Computed values

La1 O6 Sn1 Ta1 (space group P2_1/c)
functional: r2SCAN+rVV10
mass per unit volume: 7.49 g/cc
energy relative to the most stable decomposition products: 21 meV/atom
cohesive energy Ec: 6.69 eV/atom

Al3 Pt2 Si1 (space group Cmc2_1)
functional: DFT (r2SCAN)
magnetic moment per atom: 0.0 Bohr magnetons per atom

fluorite-type CoSi2 (space group Fm-3m)
functional: DFT (r2SCAN)
mass per unit volume: 5.09 g/cc
energy relative to the most stable decomposition products: -82 meV/atom
cohesive energy Ec: 5.09 eV/atom
density of states at the Fermi level: 0.32 per eV per atom
observed: density 4.95 g/cm³ (cubic), cohesive energy 341.1 kcal/mol (latent heat of sublimation)

Bi1 Fe1 In1 Te4 (space group P-1)
functional: r2SCAN+rVV10
highest magnetic moment on any atom: 3.09 μ_B
magnetisation μ0M: 0.00 T
energy advantage of parallel spin alignment over the best alternative arrangement: -280 meV per magnetic atom

BaFeTe3 (space group P1)
functional: DFT (r2SCAN)
atomic volume: 34 Å³ per atom

YGa3N4 (space group I-42m)
functional: DFT (r2SCAN)
magnetic moment per atom: 0.0 Bohr magnetons per atom

As1 Sb1 Sn3 (space group P-3m1)
functional: r2SCAN+rVV10
ΔHf: 0.0 eV/atom

Cr1 O7 Sc1 Ta1 (space group C2/m)
functional: r2SCAN+rVV10
ΔHf: -2.7 eV/atom